Calculated properties

r2SCAN+rVV10 predicts that Cr(CO)6 adsorbed on bare Rh(111) (coverage 1.01 per nm², intact) (remark: at best metastable, as a reacted form is lower in r2SCAN+rVV10) has a shortest non-bonded adsorbate O to surface Rh distance of 2.85 Å.